formula, theory, remark, GaAs–GaP mixing energy (F-43m endmembers as reference) [meV/atom]
CuAu-ordered AsGa₂P, RPBE, doubtful: it includes the strain energy of another functional's geometry, 9.507